First-principles data

Calculations on double perovskite Ba₂YSbO₆ with PBEsol yield a conduction-band effective mass of 0.40 m₀.
With r2SCAN+rVV10, we obtain for Sr4In5La [P4/mmm] an average volume per atom of 32.3 Å3/atom.
Calculations on cubic TiCoPtZn [F4̄3m, No. 216] with GAM (remark: not the ground state) yield an electronic density of states near the Fermi level (within about 0.2 eV) of 0.429 states/eV per atom, an average Fermi velocity of 3.564 10⁵ m/s, a spin polarisation near the Fermi level of 71.09 %, a shear modulus (VRH average) of 74.77 GPa, a VRH Young's modulus of 191.7 GPa and an elastic constant C11 of 199.8 GPa.
With PBEsol, we obtain for monoclinic ScMnF₅ [C2/c, No. 15] a magnetic moment per atom of 0.71 μ_B/atom.
With r2SCAN+D3(BJ), we obtain for monoclinic HfSnS₄ [C2/m, No. 12] a mean Sn-site bond distance (CN = 6) of 2.566 angstrom.
With AM05, we obtain for trigonal InGaN₂ [P3m1, No. 156] a formation energy per atom of -0.28 eV/atom.
Calculations on trigonal ZrVS₂Se₂ [P3̄m1, No. 164] (+2% (0001) biaxial strain) with r2SCAN+rVV10 yield a magnetic moment per atom of 0.17 μ_B/atom.
Calculations on MgHg3S4 [P-43m] with MACE-MPA-0 (machine-learned potential) yield an average volume per atom of 26.1 Å3/atom.